[GGA-PBEsol] V-Pd-Ag-Au compound V4Pd4AgAu3 (No. 5), (001) in-plane biaxial strain of +0.5% (remark: doubtful): longest distance from V to its first shell of neighbours = 2.823 Å, strain normal to the (001) plane = -0.486 %